formula & symmetry & theory & centre of the most intense infrared absorption band [1/cm] & intensity of the strongest infrared line [km/mol] & total intensity of the IR-active modes [km/mol] & highest longitudinal-optic (LO) polar mode frequency [1/cm] \\
\hline
BaY$_2$ZnO$_5$ & Pnma, no. 62 & DFT (r2SCAN) & 305 & 1407 & 6948 & 603 \\